Calculations on Al(N(CH3)2) adsorbed on Al/Rh-terminated RhAl(110) precovered with 5.9 P per nm² (1.01 nm² cell) with r2SCAN+rVV10//rev-vdW-DF2 (remark: the same calculation in rev-vdW-DF2 missed its lab check on clean surfaces; the surface itself rearranges) yield a formation energy referenced to solid Al and gas-phase CH4, NH3 and H2 of -0.45 eV and a coverage-induced change in adsorption energy from the clean surface (positive if weaker) of -0.53 eV. With ωB97M-V/SMD//B3LYP-D4 with no outer waters, we obtain for aqueous [Cu(C7H6N2)(H2O)5]²⁺ (octahedral, doublet, ligand bound by 1 ring N, protonated at ring N; ligand, in any protonation state: benzimidazole) a Cu IAO atomic charge of 1.44 e, an intrinsic atomic orbital charge on the benzimidazole ligand of 0.19 e, an average net charge per water ligand from IAO population analysis of 0.07 e, an IAO partial charge of the most positively charged hydrogen atom of 0.440 e and a Cu spin population of 0.79. With rev-vdW-DF2, we obtain for the sublimation 1/4 Li4(C4F9O)4(s) → LiC4F9O(g) (C4F9O has SMILES [O-]C(C(F)(F)F)(C(F)(F)F)C(F)(F)F) (molecular crystal in the P21/c structure, primitive cell of 4 formula units) (remark: this method missed its lab check on differences between like compounds; the molecule's bonding changes as it leaves the crystal; this functional's sublimation energies depend on the pseudopotentials) a static sublimation energy without vibrational contributions of 187.0 kJ/mol and an enthalpy of sublimation at 298 K, estimated as the static sublimation energy minus 2RT of 182.0 kJ/mol. With LAK on r2SCAN geometries, we obtain for an In atom (neighbours O at 2.09, 2.11, 2.16, 2.20 and 2.25 Å; nearest metal In at 3.20 Å; 3.62 Å from the defect) at an O vacancy with one H 3.6 Å away (charge 0; as H on metal; the missing O was bonded to 3 In; the metals nearest to the vacant site are In at 2.0 Å, In at 2.0 Å, In at 2.7 Å, In at 3.4 Å and In at 3.5 Å) in amorphous In-Zn-O with In:Zn = 2:1 (remark: not checked against measurements; a learned potential made the glass; it may ionize in a larger cell; the isotropic part lacks core polarization; this form is never the stable one in HSE06) an isotropic hyperfine interaction with the indium-115 nucleus of 44.3 MHz, a ¹¹⁵In hyperfine interaction along the principal axis of weakest coupling of 42.3 MHz, a ¹¹⁵In A-tensor principal value (middle by absolute value) of 42.7 MHz and a strongest principal hyperfine coupling to the indium-115 nucleus of 47.8 MHz. With r2SCAN meta-GGA, we obtain for an O vacancy near the interface of a SiO2 layer on the polar faces of Al0.25Ga0.75N (2.7 Å inside the a-SiO2 layer, measured from interface 2 with the N-face (000-1) of Al0.25Ga0.75N, site bonded to 2 Si atoms) (remark: one site in one model; one charge is only metastable; includes a wider rearrangement of the stack; not converged with the cell's size; the same calculation in HSE06 missed its lab check) a defect transition level (+2/+1) above EV of Al0.25Ga0.75N of 3.72 eV. Calculations on the reaction PtO(CH2CHCH2)* → Pt(CH2CHCH2)* + O* on Pt(111) with optB88-vdW//rev-vdW-DF2 (remark: this method puts whole depositions too far uphill) yield a reaction energy with each species adsorbed separately of -0.51 eV. Calculations on C_O-H complex near the a-Al2O3/a-InGaZnO4 interface (a-InGaZnO4 side of interface 1, d = 1.2 Å) with TASK (remark: one site in one model; shallow levels aren't counted; the passivant doesn't stay bonded at the defect; includes a wider rearrangement of the stack; its depth differs with its charge) yield a most stable defect charge state with the Fermi energy at the amorphous InGaZnO4 valence-band edge of 7 e and an equilibrium charge state at EF = EC in a-InGaZnO4 of -1 e. With CCSD(T)//ωB97X-D3(BJ), we obtain for the gas-phase dissociative electron attachment e⁻ + BMe2Ph → BMePh⁻ + CH3 (remark: not checked against measurements; a ground state's spin is unsure) a thermodynamic threshold (T = 0 K) of 3.90 eV. With rev-vdW-DF2 on r2SCAN+rVV10 geometries, we obtain for the reaction In-O + H2 → In-H + H-O of one molecule with one In-O bond in amorphous InGaZnO4 (mean over 3 typical bonds) (remark: the same calculation in r2SCAN+rVV10 missed its lab check on reaction energies; a learned potential made the glass; the search is unsure in glasses with a metal; reducing the cations instead may be far more favourable) a ΔE_rxn (vs. free molecule + empty glass, negative = favourable) of 1.22 eV. Calculations on a C atom (in C12H9Co2O6; bonded to O and Co, and to Ru of the surface) of reacted dicobalt hexacarbonyl tert-butylacetylene (split into C12H9Co2O6 (on O and Ru) and H (on Ru)) on Ru(0001)-(2×2) with 0.25 ML of O in hcp sites (at a coverage of 0.57/nm²) with r2SCAN ΔSCF on r2SCAN+rVV10 geometries (remark: not checked against measurements; other products may be lower) yield a core-level C 1s binding-energy shift (relative to C bonded to O and Co in gaseous CCTBA, a mean over 6 such atoms, after adding the adsorbate-free surface's work function) of -2.47 eV, an initial-state part of the C 1s shift (relative to C bonded to O and Co in gaseous CCTBA, a mean over 6 such atoms, after adding the adsorbate-free surface's work function) of 0.24 eV and a final-state (screening) part of the C 1s shift (relative to C bonded to O and Co in gaseous CCTBA, a mean over 6 such atoms, after adding the adsorbate-free surface's work function) of -2.71 eV. Calculations on gaseous SnMeCl3 (name: trichloro(methyl)tin) with binary-encounter-Bethe (BEB) theory on G0W0 levels//ωB97X-D3(BJ) (remark: not checked against measurements) yield a total ionisation cross section σ_ion for 12 eV electrons of 0.0699 Å², a total ionisation cross section σ_ion for 15 eV electrons of 2.17 Å², a total ionisation cross section σ_ion for 20 eV electrons of 6.39 Å², a total ionisation cross section σ_ion for 30 eV electrons of 12.0 Å², a total ionisation cross section σ_ion for 50 eV electrons of 16.1 Å² and a total ionisation cross section σ_ion for 70 eV electrons of 16.7 Å². Calculations on the reaction CH2CNH* → CH2CN* + H* on Al-terminated NiAl(100) with harmonic transition-state theory on r2SCAN+rVV10//rev-vdW-DF2 (remark: the same calculation in rev-vdW-DF2 missed its lab check on barriers) yield a lg(k_fwd/s⁻¹) at 200 °C of -1.3, a lg(k_fwd/s⁻¹) at 300 °C of 1.3, a lg(k_fwd/s⁻¹) at 400 °C of 3.1, a log10 of the reverse rate coefficient in s⁻¹ per surface site at 300 °C, for unit coverages of the reacting species of -1.8 and a log₁₀ of the surface reaction probability per collision from the gas phase at 300 °C of 0.0. With r2SCAN+rVV10, we obtain for a freestanding (001)-oriented monoclinic Hf0.5Zr0.5O2 (P21/c) thin film with a thickness of 6 cation layers (planes alternating Hf and Zr, 2×1 in-plane supercell, unpassivated, 1 Mg substituting Hf plus 1 O vacancy per 53 Å² surface cell, dopants in the top cation layer at the lower-vacuum-level face of the undoped film) (remark: this method missed its lab check) a segregation energy relative to the film centre, negative if favourable of -1.490 eV per Mg. Calculations on SiH2I2* → SiH2I* + I* on Si-precovered Co/Si-terminated CoSi(100) (13.7 Si/nm²) (1.17 nm² of surface per periodic cell) with rev-vdW-DF2 (remark: not checked against measurements) yield a reaction energy with each species adsorbed separately of -1.20 eV. Calculations on an O atom (of a hydroxyl; neighbours Ga at 1.93 Å (which has 5 O), Zn at 2.18 Å (5 O), Zn at 2.24 Å (5 O); H at 0.971 Å; 0.97 Å from the defect) at interstitial H (charge +1; as a hydroxyl; nearest metals Ga at 2.3 Å, Zn at 2.6 Å, Zn at 2.6 Å, Ga at 3.0 Å and Zn at 3.3 Å) in amorphous Ga-Zn-O with Ga:Zn = 2:1 with r2SCAN with a full core hole (remark: such values missed their lab check; a learned potential made the glass) yield an O K-edge XAS onset shift vs. the same atom in the defect-free structure of 1.91 eV and a shift of the intensity-weighted mean energy of the O K-edge absorption vs. the same atom with the defect absent of 0.86 eV. Calculations on a Si dangling bond (backed by two O and one Si) with Al in place of the Si near the interface of SiO2 on Si(110) (a-SiO2 side of interface 1, d = 1.4 Å) with HISS (remark: one site in one model; shallow levels aren't counted) yield a stable charge state throughout the Si band gap of 0.00 e. Calculations on a Ga dangling bond (backed by three N) with added CH3 near the interface of Si3N4 on the polar faces of GaN (0.6 Å into the GaN from interface 1, the Ga face, (0001), of GaN against Si3N4) with r2SCAN meta-GGA (remark: one site in one model; the site was built around H, so may be tight; a lower structure may be missing; its depth differs with its charge; not checked against measurements) yield a binding energy with respect to a gas-phase CH3 radical, positive when bound, with charge q = 0 before and after of 1.51 eV and a CH3 binding energy vs. the free radical, positive when bound, EF at GaN mid-gap of 0.72 eV. Calculations on a Ga-vacancy complex (Ga_Ge–V_Ge) in Ge (measured cell parameters, net charge 0, electron spin 1/2, defect symmetry close to Cs) with r2SCAN on HSE06 geometries (remark: sensitive to the k-mesh) yield a net unpaired spin on all gallium atoms combined of 0.00 electrons and a net unpaired spin on all germanium atoms combined of 1.00 electrons. Calculations on an H atom (of a hydroxyl; nearest O at 0.973 and 1.88 Å; its O has Zn at 1.93 Å (which has 5 O), In at 2.10 Å (6 O)) at interstitial H (charge +1; as a hydroxyl; nearest metals Zn at 2.6 Å, Ga at 2.8 Å, In at 2.8 Å, In at 2.8 Å and Ga at 2.9 Å) in amorphous In-Ga-Zn oxide (In:Ga:Zn = 2:1:3) with r2SCAN meta-GGA (remark: such values missed their lab check, which had only other elements; a learned potential made the glass; includes a lasting rearrangement of the glass) yield a quadrupolar coupling C_Q(²H) of 0.261 MHz and an asymmetry parameter of the nuclear quadrupole interaction of 0.06. Calculations on O_i migration along the (101) twin boundary of C54-phase TiSi2 (with a the shortest axis and c the longest) with RPBE (remark: not checked against measurements) yield an activation energy for migration along [010] of 0.92 eV, an activation energy for migration along [-101] of 0.85 eV, a lowest-direction migration energy relative to bulk of 0.50 eV and a migration barrier in the easiest direction minus the bulk's, plus the segregation energy of 0.11 eV. Calculations on a 6-atom Re cluster on Ti(0001) (lowest form found, unreacted with the surface) with RPBE (remark: the same calculation in r2SCAN+rVV10 missed its lab check; a larger cell may hold a lower, longer shape; the slab's magnetism may be an artefact) yield an energy per atom to break the cluster up completely into isolated adatoms on the surface of 0.39 eV, a detachment energy of one atom to an isolated adatom of 0.53 eV, a formation energy per atom with respect to bulk metal of 0.76 eV, an Eb = (E_slab + n E_atom − E_cluster/slab)/n of 6.28 eV, a ΔE of fission into supported clusters of size 4 and 2 of 0.95 eV and a ΔE of fission into supported clusters of size 3 and 3 of 1.19 eV. With RPBE on r2SCAN geometries, we obtain for Ta hopping between interstitial positions in CTi (Fm-3m, cubic) (remark: not checked against measurements; a lower path may be missing) a migration energy for three-dimensional diffusion of 3.27 eV, a formation energy of the highest transition state for Ta migration, referenced to bulk Ta of 10.56 eV and a migration barrier for purely interstitial diffusion, without occupying a host lattice site of 0.63 eV. Calculations on a N–H defect pair (N_O–H_i) in argutite (GeO2) (charge +1, Cs symmetry, local vibrational mode: the highest of 3, mainly a stretch of O-H) with r2SCAN meta-GGA (remark: rough, as the stretch pulls hard on its neighbours) yield a harmonic vibrational frequency of 3305 cm^-1, a harmonic wavenumber with deuterium substituted for the hydrogen atom of the defect of 2407 cm^-1 and a harmonic wavenumber after ¹⁶O → ¹⁸O isotopic substitution of one oxygen atom 0.99 Å from the defect's hydrogen of 3294 cm^-1. Calculations on a surface O atom (bonded to In, and to Cl of the adsorbate; 0.8 Å above the adsorbate-free surface's top heavy atom) beside reacted ClF3 (split into ClF2 (on In and O) and F (on In)) on pristine bixbyite-type In2O3(111) (at a coverage of 0.56/nm²) with r2SCAN ΔSCF on r2SCAN+rVV10 geometries (remark: its lab check passed, but had no case like this; other products may be lower; less sure, as electrons probably drifted into a level that the hole pulls down) yield an O 1s core ionization energy (relative to the vacuum level of the surface with no adsorbate, calibrated using one experimental peak) of 538.18 eV, a binding energy offset of the oxygen 1s photoemission peak from the substrate's own peak of 3.24 eV and a core-hole screening contribution to the O 1s BE shift relative to the substrate signal of 1.11 eV. With r2SCAN meta-GGA, we obtain for an O atom (bonded to 1 In, 1 Ga and 2 Zn; 3.53 Å from the defect) at interstitial H (charge -1; as H on metal; nearest metals Zn at 1.7 Å, In at 1.8 Å, Zn at 2.8 Å, Ga at 3.1 Å and In at 3.2 Å) in amorphous In-Ga-Zn-O (In:Ga:Zn = 3:1:1) (remark: such values missed their lab check; a learned potential made the glass; usually not the lowest form at this charge; the sign means little, as η is near 1) a C_Q (e²qQ/h) of ¹⁷O of 2.03 MHz and an asymmetry parameter of the nuclear quadrupole interaction of 0.98. Calculations on SiH3N(CH3)2 adsorbed on Si-terminated MnP-type RhSi(011) (axes b < a < c) precovered with 3.8 PF3 per nm² (1.58 nm² of surface per periodic cell) with rev-vdW-DF2 (remark: the layer rearranges into a higher form than its reference, and a lower one may exist; an adsorbed state may be short-lived; it may split as it lands) yield a net Bader charge of the adsorbate of 0.11 e, an adsorbate-induced work function change of -0.46 eV and an upper end of the adsorbate's harmonic vibrational spectrum of 3089 cm^-1. Calculations on a Zn atom (bonded to 4 O and 1 H; to 5 O without the defect; 2.11 Å from the defect) at an O vacancy holding one H (charge -1; as H on metal; the missing O was bonded to 2 In, 1 Ga and 1 Zn; nearest metals Ga at 1.9 Å, Zn at 2.1 Å, In at 2.2 Å, In at 2.4 Å and In at 3.6 Å) in amorphous In-Ga-Zn-O (In:Ga:Zn = 3:2:1) with r2SCAN meta-GGA (remark: not checked against measurements; a learned potential made the glass; it may ionize in a larger cell; metals trap two of the electrons, and in HSE06 such forms are almost never as stable as charge +1; without the cell's charged background, about 0.2 eV higher per unit of positive charge; with the core hole its sign may differ) yield an initial-state Zn 1s core-level shift (CLS) from the mean Zn binding energy in the defect-free film of 0.21 eV and an initial-state contribution to the Zn 1s binding energy shift, referenced to the same atom with no defect present of 0.39 eV. Calculations on the second transition state in the aqueous cleavage of the Si-N bond of Si(NHSiH3)2(NH2)-NH2 (a cluster model of silicon nitride) by HF2⁻ with NH4⁺ (3 further explicit waters, etchant at 1 mol/L, its parts already together, associative path; at this point: Si-N breaks) with B3LYP-D4/C-PCM yield a Si–N distance to the leaving group of 2.655 angstrom and a magnitude of the unstable-mode frequency of 116 cm^-1. With optB86b-vdW on r2SCAN geometries, we obtain for Na hopping between interstitial positions in CTa (Fm-3m, cubic) (remark: not checked against measurements) a migration energy for three-dimensional diffusion of 0.93 eV and a formation energy of the highest transition state for Na migration, referenced to bulk Na of 11.93 eV. With r2SCAN meta-GGA, we obtain for a C–H defect pair (C_O–H_i) in HfO4Zr (Pc, monoclinic) (O site, CN = 1 Hf + 2 Zr, ⟨d⟩ = 2.11 Å, M = 0 μB (q = +1) and 1 μB (q = 0)) (remark: a lower electronic state was found; one charge is never the lowest (negative U); the host also self-traps holes; such energies were too low in their lab check) a vertical PL energy, valence band hole captured by the defect at q = 0 of 0.13 eV. Calculations on outward hopping of O at the Si termination of CoSi2(111) (weakest-bound of 5 O adatoms per supercell (10.1 atoms/nm²), from its preferred site 2.58 to 5.16 Å below the surface to its preferred subsurface site in the top 2.58 Å, others still adsorbed) with RPBE on rescaled rev-vdW-DF2 geometries (remark: not checked against measurements; the thin clean slab is slightly more stable with its upper planes slid; the layer reconstructs the surface, and other reconstructions may be lower; metastable, as a structure with a displaced host atom lies lower; the saddle leads to a state with a displaced host atom; not the effective barrier, as the route passes a lower minimum that would trap the atom) yield an energy of the saddle point relative to the starting site, without zero-point energy of 0.43 eV. Calculations on As on the Ga site (As_Ga) in GaP (M_tot = 0 μ_B at q = +2, M_tot = 1 μ_B at q = +1) with HSE06 hybrid DFT (remark: the same atoms are lower as another defect; such energies were too low in their lab check) yield a vertical emission energy for radiative electron capture at charge state +2 of 1.22 eV, an optical ionization energy (vertical) for electron detrapping from charge +1 of 1.70 eV, a vertical PL energy, valence band hole captured by the defect at q = +1 of 0.56 eV and a vertical valence-band-to-defect transition energy, initial charge +2 of 1.04 eV.